Computed values

The (110) surface of Ba-Bi compound Ba4Bi3 (#220) was studied in PBE, where its surface energy γ equals 0.39 J/m^2.